{"formula": "SrTe3O8", "sg": "P42/m", "case": "F on O's site, site 8k at 0.19 0.59 0.19", "xc": "HSE", "(-/+) transition level above the valence band [eV]": 2.42, "(-/+) transition level below the conduction band [eV]": 1.30}
{"formula": "2H-tungsten(IV) selenide", "case": "Ta_W-V_Se", "xc": "HSE", "binding energy of the complex (Fermi level at the valence band maximum, positive if bound) [eV]": 0.09, "binding energy of the complex (Fermi level in the middle of the gap, positive if bound) [eV]": 0.09, "binding energy of the complex (Fermi level at the conduction band minimum, positive if bound) [eV]": -0.21, "binding energy of the complex (neutral defects, positive if bound) [eV]": 0.09}